Calculated properties

Q: What does HSEsol give for a (110)-oriented Ag2PdSnF8 surface (P-1) (t_film = 7.5 Å)?
A: The calculated energy band gap is 3.0 eV.

Q: What does SOGGA give for the (100) surface of Sc2Pd2Ag (P4/mbm) (3.7 Å film) (remark: doubtful: it includes the strain energy of another functional's geometry)?
A: The surface energy γ is 1.6 J m-2.

Task: estimate the r2SCAN meta-GGA result for ordered Si0.5Ge0.5 (Pmma).
Answer: lattice parameter a 3.925 Å, cell parameter along the b axis 3.929 Å and unit-cell parameter c 16.64 Å

Task: estimate the N12 result for As_N (6-fold site) in LaTaN2O (Fmm2) (substituted fraction x = 1/16).
Answer: calculated widest gap in the density of states around EF 0.668 eV and calculated HOMO-LUMO gap 0.668 eV
Experiment gives undoped LaTaN2O (perovskite) an optical gap of 2.0 eV (powder, 298 K, diffuse reflectance onset).

Q: What does DFT (PBEsol) give for the (100) surface of SrFeCoSi2 (I-4m2) (11.9 Å film)?
A: The workfunction is 3.9 eV.

Q: What does DFT (PBEsol) give for V2OH2F2 (C2/c)?
A: The formation enthalpy is -1.5 eV atom⁻¹.

Q: What does MACE-MPA-0 (machine-learned potential) give for v_La^{0} in LaScPd2 (P4/mmm) (32-site supercell, all Δμ = 0 relative to the elemental phases)?
A: The ΔEf is 0.9 eV.

Q: What does r2SCAN+SOC give for the (100) surface of YIr2GaSi (P4/nmm) (8.1 Å film)?
A: The surface energy γ is 1.8 J m-2.

Task: estimate the vdW-DF-cx result for MnTi2S4 (C2/m) (remark: doubtful: it includes the strain energy of another functional's geometry).
Answer: formation enthalpy -1.4 eV atom⁻¹

Task: estimate the HSE06 hybrid DFT result for a (010)-oriented La5NiTe2 surface (Pbam) (t_film = 12.5 Å).
Answer: density of states N(E) averaged over approximately EF ± 0.2 eV 0.734 states/eV per atom

Task: estimate the DFT (PBEsol) result for NbRu2Zn (Immm).
Answer: cell volume per atom 14 Å³ per atom

Task: estimate the HISS result for ScPtAl (Pnma).
Answer: density of states N(E) averaged over approximately EF ± 0.4 eV 0.348 states/eV per atom

Task: estimate the DFT (PBEsol) result for a (100)-oriented BaNiRuGe2 surface (I-4m2) (t_film = 6.1 Å) (remark: doubtful).
Answer: workfunction 3.5 eV

Q: What does HSE03 give for a neutral Nb-on-Hf antisite (site 5 of 5) in TiHf5NbC7 (Cm) (42-atom cell)?
A: The density of states N(E) averaged over approximately EF ± 0.4 eV is 0.165 states/eV per atom.

Q: What does r2SCAN meta-GGA give for a (101)-oriented AuAl surface (I4/mcm) (t_film = 10.5 Å)?
A: The surface energy γ is 1.1 J m-2.

Task: estimate the WC result for a (010)-oriented ordered Zr0.5Ti0.5Si2 surface (P-1) (t_film = 5.0 Å).
Answer: workfunction 4.0 eV

Q: What does DFT-LDA give for v_O^{0} in lanthanum scandate (LaScO3) (P-6m2) (45-site supercell, all Δμ = 0 relative to the elemental phases) (remark: doubtful: it includes the strain energy of another functional's geometry)?
A: The ΔEf is 5.7 eV.

Q: What does TM give for Hf_Ti in Ti6Al2N (Fm-3m) (substituted fraction x = 1/24)?
A: The substitutional energy is 0.2 eV.

Q: What does DFT-LDA give for HfTiAg10 (I4/mmm) (remark: doubtful: it includes the strain energy of another functional's geometry)?
A: The ΔE_mix vs. P4/mmm HfAg5 and P4/mmm TiAg5 is -2.807 meV per atom.

Task: estimate the OFR2 result for a (110)-oriented Mg5Sn2 surface (Ibam) (t_film = 13.1 Å).
Answer: workfunction 3.5 eV

Q: What does r2SCAN meta-GGA give for a (010)-oriented YNiAl3 surface (Pnma) (t_film = 6.0 Å)?
A: The workfunction is 4.0 eV.

Q: What does r2SCAN meta-GGA give for Li substituting for Mo in MoP2 (Cmc21) (1 in 12)?
A: The substitutional energy is 2.3 eV.

Task: estimate the HSE06 hybrid DFT result for Ti4MoC4 (I4/m) (remark: doubtful: it includes the strain energy of another functional's geometry).
Answer: formation enthalpy -0.8 eV atom⁻¹

Q: What does SCAN+rVV10 give for PdAu5In2 (Pbam) (remark: doubtful: it includes the strain energy of another functional's geometry)?
A: The formation enthalpy is -0.2 eV atom⁻¹.

Q: What does GAM give for a neutral Ru-on-Al antisite (8-fold site) in Ru2CoAl3 (P4/nmm) (24-atom cell, from the pure elements) (remark: doubtful: it includes the strain energy of another functional's geometry)?
A: The ΔEf is 2.1 eV.

Q: What does DFT-LDA give for a (100)-oriented FePt2Ni surface (I-4m2) (t_film = 7.4 Å)?
A: The workfunction is 5.4 eV.

Q: What does r2SCAN+SOC give for Pt2PdGe4 (R-3m)?
A: The density of states N(E) averaged over approximately EF ± 0.2 eV is 0.331 states/eV per atom.

Q: What does WC give for the (010) surface of Ag2Cr2SiS6 (C2/m) (15.4 Å film) (remark: not the ground state)?
A: The VBM depth below vacuum is 5.0 eV.

Task: estimate the r2SCAN+SOC result for the (11-20) surface of HfTaB4 (P6/mmm) (9.3 Å film).
Answer: workfunction 4.9 eV

Task: estimate the r2SCAN meta-GGA result for Sn_Mn^{0} (site 1 of 2) in MgMn2SnO6 (R3) (supercell size: 40 atoms).
Answer: average nearest-neighbor outward relaxation at the defect site 0.093 Å and largest displacement of a host atom 0.137 Å

Q: What does DFT (PBEsol) give for the (010) surface of Sc5SeS5 (P-1) (10.9 Å film)?
A: The surface energy γ is 1.6 J m-2.

Q: What does HSE06 hybrid DFT give for Cl_O in Sr3GeO (Pnma) (substituted fraction x = 1/8) (remark: doubtful: it includes the strain energy of another functional's geometry)?
A: The substitutional energy is 3.3 eV.